{"compound": "ordered Sn1.5Ge1.5Cl8", "space_group": "P1, #1", "method": "r²SCAN", "remark": "doubtful: it includes the strain energy of another functional's geometry", "mixing energy relative to Sn3Cl8 and Ge3Cl8 in the P21/c structure [meV/atom]": 11.49}
{"compound": "Sn2GeCl8", "space_group": "P2_1/c, #14", "method": "BEEF-vdW", "remark": "doubtful: it includes the strain energy of another functional's geometry", "mixing energy relative to Sn3Cl8 and Ge3Cl8 in the P21/c structure [meV/atom]": 26.54}